DFT results

Within DFT-HSE06, a neutral Zn-on-Cd antisite (next to 3 S and 1 Se) in Cd5ZnS4Se2 in Pmm2 (24-atom cell, from the pure elements) (remark: doubtful: it includes the strain energy of another functional's geometry) is found to have a formation energy of -0.3 eV.